DFT results

[PBE0@PBE] γ-GaSe, sheet, 3 monolayers: EA = 3.47 eV; vs lab value: GaSe (phase not stated): electron affinity 3.35 eV
[DFT-PBE] NbBiScLiO6 [Pm, monoclinic] (remark: doubtful: it includes the strain energy of another functional's geometry): alloy formation enthalpy from the Pm parent compounds LiBi2NbO6 and LiSc2NbO6 = -28.54 meV atom⁻¹
[DFT-PBEsol] In2Ga3AlN6 [P1], Sn substituting for In (site 1 of 2), 1 in 4: lattice parameter a = 3.278 Å, unit cell dimension b = 5.314 Å, lattice parameter c = 8.809 Å, average distance from the dopant site to its 4 nearest neighbors = 2.094 Å, relative change in volume per atom = 0.990 %
[DFT-PBE] Ti4CN [Cmmm]: E_form = -1.02 eV/atom
[PBE+D3(BJ)] CdI2-type SnSe2, sheet, layer number N = 1: average distance from each atom to its closest neighbor = 2.726 Å, height difference Δz between the highest and lowest atoms = 3.204 Å, lattice parameter a = 3.821 Å
[DFT-PBEsol] V2LiNaO6 [C2/c, monoclinic], (001) surface plane, 8.0 Å slab: EA = 4.37 eV
[DFT-PBEsol] ZrTiO4 [P2/c], (001) surface, 7.6 Å film: surface energy γ = 1.10 J/m2
[DFT (LDA)] SnCuO2 [P4mm, tetragonal], sheet, 3 monolayers: cleavage energy = 0.25 J/m2
[DFT-PBE] Pd5Ti3 [P4/mmm, tetragonal]: density of states N(E) averaged over approximately EF ± 0.2 eV = 0.721 states/eV per atom
[SCAN] GeSb2Te4 [R3m, rhombohedral], sheet, layer number N = 1 (remark: doubtful): ionisation energy = 4.71 eV
[PET-OMat-S (machine-learned potential)] CaMoS2Cl [I-4m2]: minimum optical phonon frequency ω_min at the Γ point (imaginary modes negative) = 46.03 cm⁻¹
[PBE0@PBE] zinc blende GaSb, (110) surface plane, 17.1 Å slab: EA = 3.40 eV; vs lab value: electron affinity 4.06 eV (single crystal, (110) face, photoelectric threshold minus gap)
[RPBE] TiSiC2 [P3m1, trigonal], neutral carbon-on-silicon antisite defect (C_Si), 36-atom supercell: calculated maximum gap around the Fermi energy = 0.906 eV, calculated HOMO-LUMO gap = 0.906 eV
[MACE-MPA-0 (machine-learned potential)] Pb2Cd2SSe3 [Pm]: E_form = -0.52 eV/atom
[DFT-PBE] HfWO4 [P-1]: Debye temperature ΘD from the average sound velocity = 461.0 K
[DFT-PBEsol] LaPd2Sb2 [P4/nmm], (100) surface, 4.6 Å film: average distance from each atom to its closest neighbor = 2.704 Å, slab thickness between the outermost nuclei = 3.084 Å, shortest interatomic distance = 2.649 Å